| crystal | case | functional | remark | distance from the attacked Al to the leaving O [Å] | distance from the attacked Al to the molecule's F [Å] | distance from the molecule's F to the transferred H [Å] | distance from the leaving O to the transferred H [Å] |
|---|---|---|---|---|---|---|---|
| vitreous LaAlO₃ | reaction Al-O + HF → Al-F + H-O of one molecule with one Al-O bond, FS, typical 1.77 Å Al–O bond with attacked Al (4 O) and leaving O (1 Al, 3 La, angles to the bond 98°, 101°, 139°) | r2SCAN+rVV10 | a learned potential made the glass; other bonds change too; the molecule falls apart with no barrier; the attacked bond doesn't fully break | 1.87 | 1.94 | 2.09 | 1.00 |